Calculated properties

[PBEsol on HSE06 geometries] rutile SnO2, N-N pair (NO–NO), charge +2, spin 1, about C1 symmetry, nucleus: Sn with 4 O at 1.94 to 2.08 Å and 2 N at 2.12 to 2.41 Å, 2.12 Å from the atom with the most spin (remark: the isotropic part lacks core polarization): isotropic component of the tin-119 hyperfine tensor = -288 MHz, A_dip(¹¹⁹Sn) (A∥ = A_iso + 2A_dip) = -25.0 MHz